{"compound": "tetragonal ScSbGe2Te2", "space_group": "P4mm, no. 99", "system": "-0.5% biaxial strain in the (001) plane", "method": "PBEsol", "total energy per atom referenced to zero strain [meV atom⁻¹]": 0.471, "⟨σ_∥⟩ (tension positive) [GPa]": -0.616}